{"formula": "Mo3Si2", "sg": "P4/mbm", "case": "on the lattice of Nb3Si2", "xc": "PBEsol", "computed band gap [eV]": 0.00}